First-principles data

When a Ga atom (neighbours O at 1.84, 1.87 and 1.87 Å; nearest metal Zn at 3.16 Å; 1.81 Å from the defect) with the most spin in its sphere at an O vacancy (charge +1; the missing O was bonded to 1 In, 1 Ga and 2 Zn; nearest metals Ga at 1.8 Å, In at 2.1 Å, Zn at 2.3 Å, Zn at 2.5 Å and In at 3.6 Å) in amorphous InGaZnO4 quenched at 270 K/ps is calculated with LAK on r2SCAN geometries (remark: a learned potential made the glass; this form is never the stable one in HSE06), the N_s↑ − N_s↓ in the atom's PAW sphere is 0.073 electrons, the p-orbital spin population in the atom's PAW sphere is 0.075 electrons and the local d spin magnetization in the PAW sphere is 0.011 electrons.

When a Ga atom (neighbours O at 1.85, 1.88 and 1.90 Å; nearest metal In at 3.06 Å; 2.57 Å from the defect) with the most spin in its sphere at an O vacancy holding one H (charge 0; as H on metal; the missing O was bonded to 2 In, 1 Ga and 1 Zn; nearest metals In at 1.9 Å, Zn at 2.0 Å, Ga at 2.6 Å, In at 2.6 Å and Zn at 3.0 Å) in amorphous indium gallium zinc oxide with an atomic ratio of In:Ga:Zn = 1:3:6 is calculated with HSE06 on r2SCAN geometries (remark: a learned potential made the glass; this form is never the stable one in HSE06), the N_s↑ − N_s↓ in the atom's PAW sphere is 0.140 electrons, the p-orbital spin population in the atom's PAW sphere is 0.121 electrons and the local d spin magnetization in the PAW sphere is 0.006 electrons.

When an O atom (neighbours Ga at 1.79 Å (which has 3 O), Zn at 1.89 Å (4 O), Zn at 1.91 Å (5 O); 2.78 Å from the defect) at an O vacancy (charge +1; the missing O was bonded to 2 Ga and 1 Zn; nearest metals Ga at 1.7 Å, Ga at 1.9 Å, Zn at 2.6 Å, Zn at 2.8 Å and Ga at 3.3 Å) in non-crystalline Ga-Zn oxide of metal composition Ga:Zn = 1:1 is calculated with HSE06 on r2SCAN geometries (remark: a learned potential made the glass; it may ionize in a larger cell; this form is never the stable one in HSE06), the N_s↑ − N_s↓ in the atom's PAW sphere is 0.005 electrons and the p-orbital spin population in the atom's PAW sphere is 0.045 electrons.

We ran HSE06 on r2SCAN geometries on a Ga atom (neighbours O at 1.82, 1.83 and 1.90 Å; H at 2.20 Å; nearest metal Zn at 2.74 Å; 1.72 Å from the defect) with the most spin in its sphere at an O vacancy holding one H (charge 0; as H on metal; the missing O was bonded to 1 In, 2 Ga and 1 Zn; nearest metals Ga at 1.7 Å, In at 1.8 Å, Ga at 2.1 Å, Zn at 2.6 Å and Zn at 3.6 Å) in amorphous In-Ga-Zn oxide (In:Ga:Zn = 1:2:1) (remark: a learned potential made the glass; this form is never the stable one in HSE06) and found that its N_s↑ − N_s↓ in the atom's PAW sphere is 0.070 electrons, its p-orbital spin population in the atom's PAW sphere is 0.097 electrons and its local d spin magnetization in the PAW sphere is 0.014 electrons.

When a Zn atom (neighbours O at 1.96, 1.96, 2.02 and 2.11 Å; nearest metal Ga at 2.88 Å; 4.61 Å from the defect) at an O vacancy (charge +1; the missing O was bonded to 2 Ga and 1 Zn; nearest metals Ga at 1.5 Å, Zn at 2.3 Å, Ga at 2.4 Å, Ga at 3.0 Å and Zn at 3.5 Å) in non-crystalline Ga-Zn oxide of metal composition Ga:Zn = 5:1 is calculated with HSE06 on r2SCAN geometries (remark: a learned potential made the glass; this form is never the stable one in HSE06), the N_s↑ − N_s↓ in the atom's PAW sphere is 0.002 electrons, the p-orbital spin population in the atom's PAW sphere is 0.001 electrons and the local d spin magnetization in the PAW sphere is 0.002 electrons.

We ran r2SCAN meta-GGA on an O atom (neighbours Zn at 1.94 Å (which has 3 O), Zn at 1.99 Å (3 O), In at 2.25 Å (6 O), In at 2.26 Å (5 O); 2.8 Å from the defect) at an O vacancy (charge +1; the missing O was bonded to 1 In, 1 Ga and 2 Zn; nearest metals Zn at 1.7 Å, Zn at 2.0 Å, In at 2.3 Å, Ga at 2.9 Å and Ga at 3.7 Å) in amorphous indium gallium zinc oxide with an atomic ratio of In:Ga:Zn = 1:1:2 (remark: a learned potential made the glass; this form is never the stable one in HSE06) and found that its N_s↑ − N_s↓ in the atom's PAW sphere is 0.006 electrons and its p-orbital spin population in the atom's PAW sphere is 0.054 electrons.

We ran r2SCAN meta-GGA on an In atom (neighbours O at 2.15, 2.16, 2.19, 2.22 and 2.25 Å; nearest metal Ga at 3.20 Å; 4.97 Å from the defect) at an O vacancy (charge +1; the missing O was bonded to 2 In and 1 Ga; nearest metals In at 1.9 Å, In at 2.0 Å, Ga at 2.3 Å, Ga at 3.6 Å and Ga at 3.6 Å) in non-crystalline In-Ga oxide of metal composition In:Ga = 1:1 (remark: a learned potential made the glass; this form is never the stable one in HSE06) and found that its N_s↑ − N_s↓ in the atom's PAW sphere is 0.003 electrons, its p-orbital spin population in the atom's PAW sphere is 0.001 electrons and its local d spin magnetization in the PAW sphere is 0.000 electrons.

When an H atom (neighbours Zn at 1.73 Å (which has 4 O), Zn at 1.79 Å (4 O); nearest O at 2.27 and 2.48 Å) with the most spin in its sphere at interstitial H (charge 0; as H on metal; nearest metals Zn at 1.7 Å, Zn at 1.8 Å, Zn at 2.4 Å, Zn at 2.7 Å and Zn at 3.4 Å) in non-crystalline Ga-Zn oxide of metal composition Ga:Zn = 1:5 is calculated with r2SCAN meta-GGA (remark: a learned potential made the glass; the structure isn't a minimum in HSE06; this form is never the stable one in HSE06), the N_s↑ − N_s↓ in the atom's PAW sphere is 0.158 electrons.

When an In atom (neighbours O at 2.13, 2.14, 2.15, 2.16 and 2.18 Å; nearest metal Zn at 2.92 Å; 4.47 Å from the defect) at interstitial H (charge 0; as H on metal; nearest metals Zn at 1.8 Å, In at 2.0 Å, Zn at 2.8 Å, Zn at 2.9 Å and Zn at 3.0 Å) in amorphous In-Zn oxide (In:Zn = 1:5) is calculated with HSE06 on r2SCAN geometries (remark: a learned potential made the glass; the structure isn't a minimum in HSE06; this form is never the stable one in HSE06), the N_s↑ − N_s↓ in the atom's PAW sphere is -0.001 electrons, the p-orbital spin population in the atom's PAW sphere is 0.001 electrons and the local d spin magnetization in the PAW sphere is 0.000 electrons.

When a Zn atom (neighbours O at 1.92, 2.01, 2.03 and 2.25 Å; H at 1.60 Å; nearest metal Zn at 2.81 Å; 1.6 Å from the defect) at interstitial H (charge 0; as H on metal; nearest metals Zn at 1.6 Å, Ga at 2.5 Å, Zn at 2.8 Å, Ga at 3.0 Å and In at 3.2 Å) in amorphous indium gallium zinc oxide with an atomic ratio of In:Ga:Zn = 1:3:2 is calculated with r2SCAN meta-GGA (remark: a learned potential made the glass; the structure isn't a minimum in HSE06; this form is never the stable one in HSE06), the N_s↑ − N_s↓ in the atom's PAW sphere is 0.006 electrons, the p-orbital spin population in the atom's PAW sphere is 0.010 electrons and the local d spin magnetization in the PAW sphere is 0.121 electrons.

We ran r2SCAN meta-GGA on a Ga atom (neighbours O at 1.85, 1.85 and 1.89 Å; nearest metal Ga at 2.96 Å; 1.71 Å from the defect) with the most spin in its sphere at an O vacancy (charge +1; the missing O was bonded to 1 In and 2 Ga; nearest metals Ga at 1.7 Å, Ga at 2.2 Å, In at 2.5 Å, Ga at 3.1 Å and Ga at 3.4 Å) in amorphous indium gallium zinc oxide with an atomic ratio of In:Ga:Zn = 1:4:1 (remark: a learned potential made the glass; this form is never the stable one in HSE06) and found that its N_s↑ − N_s↓ in the atom's PAW sphere is 0.132 electrons, its p-orbital spin population in the atom's PAW sphere is 0.118 electrons and its local d spin magnetization in the PAW sphere is 0.008 electrons.

When an In atom (neighbours O at 2.08, 2.10, 2.27 and 2.46 Å; H at 2.19 Å; nearest metal Ga at 2.67 Å; 1.89 Å from the defect) at an O vacancy holding one H (charge 0; as H on metal; the missing O was bonded to 1 In and 2 Ga; nearest metals In at 1.9 Å, Ga at 2.0 Å, Ga at 2.3 Å, Ga at 3.2 Å and Ga at 3.6 Å) in non-crystalline In-Ga oxide of metal composition In:Ga = 1:5 is calculated with LAK on r2SCAN geometries (remark: a learned potential made the glass; this form is never the stable one in HSE06), the N_s↑ − N_s↓ in the atom's PAW sphere is 0.084 electrons, the p-orbital spin population in the atom's PAW sphere is 0.073 electrons and the local d spin magnetization in the PAW sphere is 0.010 electrons.

We ran r2SCAN meta-GGA on an O atom (neighbours Ga at 2.00 Å (which has 5 O), In at 2.15 Å (4 O), In at 2.28 Å (6 O), In at 2.41 Å (6 O); 3.18 Å from the defect) at an O vacancy (charge +1; the missing O was bonded to 2 In and 1 Ga; nearest metals In at 1.7 Å, In at 2.1 Å, Ga at 2.1 Å, Ga at 3.2 Å and Zn at 3.4 Å) in amorphous indium gallium zinc oxide with an atomic ratio of In:Ga:Zn = 2:1:2 (remark: a learned potential made the glass; it may ionize in a larger cell; this form is never the stable one in HSE06) and found that its N_s↑ − N_s↓ in the atom's PAW sphere is 0.006 electrons and its p-orbital spin population in the atom's PAW sphere is 0.062 electrons.

We ran HSE06 on r2SCAN geometries on an O atom (neighbours Zn at 1.93 Å (which has 3 O), In at 2.18 Å (5 O), In at 2.22 Å (5 O), In at 2.24 Å (5 O); 2.61 Å from the defect) at an O vacancy (charge +1; the missing O was bonded to 2 In and 2 Zn; nearest metals Zn at 2.0 Å, Zn at 2.0 Å, In at 2.5 Å, In at 2.7 Å and Zn at 2.8 Å) in amorphous indium gallium zinc oxide with an atomic ratio of In:Ga:Zn = 5:1:3 (remark: a learned potential made the glass; it may ionize in a larger cell; this form is never the stable one in HSE06) and found that its N_s↑ − N_s↓ in the atom's PAW sphere is 0.006 electrons and its p-orbital spin population in the atom's PAW sphere is 0.031 electrons.

We ran HSE06 on r2SCAN geometries on an H atom (neighbours Ga at 1.75 Å (which has 4 O), Ga at 1.78 Å (4 O); nearest O at 2.38 and 2.69 Å) at an O vacancy holding one H (charge 0; as H on metal; the missing O was bonded to 3 Ga; nearest metals Ga at 1.9 Å, Ga at 2.0 Å, Ga at 3.0 Å, Ga at 3.0 Å and Ga at 3.0 Å) in Ga2O3 in the amorphous phase (remark: a learned potential made the glass; this form is never the stable one in HSE06) and found that its N_s↑ − N_s↓ in the atom's PAW sphere is 0.003 electrons.